Calculated properties

cubic PdSbTe (P2₁3, No. 198), r2SCAN lattice parameters and atomic positions by LAK => ρ₀λ product (constant mean free path approximation) 20.6 ×10⁻¹⁶ Ω m²